| compound | space group | system | theory | remark | ⁶⁷Zn isotropic hyperfine interaction A_iso [MHz] | ⁶⁷Zn anisotropic hyperfine constant b (A∥ = a + 2b) [MHz] |
|---|---|---|---|---|---|---|
| wurtzite ZnO | #186 | Co_Zn defect, charge 0, spin 3/2, about C3v symmetry, nucleus: Zn with 4 O at 1.97 to 1.98 Å, 3.21 Å from the atom with the most spin, mean of 3 alike | HSE06 hybrid DFT | the isotropic part lacks core polarization | 0.36 | 0.15 |
| Ga1 In1 O4 Zn1 | #10 | Mn_Ga defect, Ga and Zn ordered in rows, charge +2, spin 1, about Cs symmetry, nucleus: Zn with 4 O at 1.95 to 2.12 Å, 3.38 Å from the atom with the most spin, mean of 2 alike | r2SCAN on HSE06 geometries | the isotropic part lacks core polarization | 2.60 | -0.26 |